When the (100) surface of KGdPdO3 (space group C2/m) (6.3 Å film) is calculated with r2SCAN meta-GGA, the magnetic moment per atom is 1.2 μB per atom.
When monoclinic Rb₂VF₂Cl₄(110) (space group C2/m) (thickness t = 5.6 Å) is calculated with HSEsol, the magnetic moment per atom is 0.1 μB per atom.
When the (001) surface of Mo2VO6 (space group P42/mnm) (4.2 Å film) is calculated with GGA-PBEsol, the magnetic moment per atom is 0.1 μB per atom.
We ran GGA-PBEsol on the (10-10) surface of LiTl2TiCl6 (space group R-3) (4.0 Å film) and found that its magnetic moment per atom is 0.1 μB per atom.
When a 2D form of trigonal Fe₂Ga₂S₅ (space group P3̄m1) (1-layer) is calculated with r2SCAN+rVV10 (remark: not the ground state), the magnetic moment per atom is 0.9 μB per atom.
We ran HSE06 hybrid DFT on Ni3Pt (space group P63/mmc) and found that its magnetic moment per atom is 0.8 μB per atom. Measurements on Ni0.75Pt0.25 (alloy) find a saturation moment per atom of 0.44 μB.
We ran SCAN on rhombohedral InNiO₃ (space group R3c) and found that its magnetic moment per atom is 0.2 μB per atom.
We ran GGA-PBEsol on tetragonal CoSn₂(101) (space group I4/mcm) (thickness t = 4.1 Å) and found that its magnetic moment per atom is 0.2 μB per atom.
We ran GGA-PBEsol on orthorhombic Ru₂Ir₂Co (space group Immm) and found that its magnetic moment per atom is 0.1 μB per atom.
When orthorhombic ordered Ta₀.₂₅Nb₀.₇₅Co₂ (space group Imm2) is calculated with r2SCAN meta-GGA (remark: doubtful), the magnetic moment per atom is 1.2 μB per atom.
When hexagonal CoCu₃(112̄0) (space group P6̄m2) (thickness t = 7.5 Å) is calculated with AM05, the magnetic moment per atom is 0.4 μB per atom.
We ran vdW-DF2 on tetragonal VIr₂(101) (space group I4₁/amd) (thickness t = 11.2 Å) and found that its magnetic moment per atom is 0.0 μB per atom.
We ran N12 on tetragonal Mn₄Ni₅PdCu₂ (space group I4mm) and found that its magnetic moment per atom is 1.4 μB per atom.
We ran r2SCAN+rVV10 on YCuMnTe3 (space group Cmcm) and found that its magnetic moment per atom is 0.8 μB per atom.
When orthorhombic CoNi₂B(110) (space group Cmcm) (thickness t = 12.9 Å) is calculated with HSE06 hybrid DFT, the magnetic moment per atom is 0.6 μB per atom.
We ran r2SCAN+rVV10 on cubic Rb₂MnHgCl₆(100) (space group Fm3̄m) (thickness t = 14.4 Å) (remark: not the ground state) and found that its magnetic moment per atom is 0.5 μB per atom.
When hexagonal NiCu₃(112̄0) (space group P6̄m2) (thickness t = 5.0 Å) is calculated with r2SCAN meta-GGA, the magnetic moment per atom is 0.1 μB per atom.
When tetragonal Ti₃VFe₄(110) (space group P4/mmm) (thickness t = 4.1 Å) is calculated with r2SCAN meta-GGA (remark: doubtful), the magnetic moment per atom is 0.2 μB per atom.
We ran HSE06 hybrid DFT on triclinic Sc₄VFe₃O₁₂ (space group P1̄) and found that its magnetic moment per atom is 0.8 μB per atom.
We ran HSE06 hybrid DFT on tetragonal Tl₂MnSiSe₄(100) (space group I4̄2m) (thickness t = 4.0 Å) (remark: not the ground state) and found that its magnetic moment per atom is 0.6 μB per atom.
We ran HSE06 hybrid DFT on a 2D form of monoclinic Cr₃CoTe₈ (space group C2/m) (1-layer) and found that its magnetic moment per atom is 0.7 μB per atom.
When the (001) surface of Fe5Al6 (space group Immm) (5.9 Å film) is calculated with PBEsol+SOC, the magnetic moment per atom is 0.5 μB per atom.
When orthorhombic TlMnCl₃(010) (space group Pnma) (thickness t = 7.5 Å) is calculated with GGA-PBEsol, the magnetic moment per atom is 1.0 μB per atom.
When hexagonal Mn₅Si(101̄0) (space group P6̄2m) (thickness t = 3.7 Å) is calculated with GGA-PBEsol (remark: doubtful), the magnetic moment per atom is 0.1 μB per atom.